Simulation summary

We ran hybrid DFT (HSE06) on a gallium–nitrogen defect pair (Ga_As–N_As) in zincblende GaAs (F-43m, #216) (charge +1, spin 1/2, about C1 symmetry, nucleus: As with 4 Ga at 2.44 to 2.54 Å, 3.83 Å from the atom with the most spin) and found that its quadrupole coupling constant e²qQ/h of ⁷⁵As is 26.1 MHz, its electric field gradient asymmetry parameter is 0.43, its integrated spin magnetization in the atom's Voronoi volume is 0.053 electrons, its s-orbital spin population in the atom's PAW sphere is 0.002 electrons, its l = 1 component of the spin population in the atom's PAW sphere is 0.029 electrons and its d-projected spin magnetization within the atom's PAW sphere is 0.001 electrons.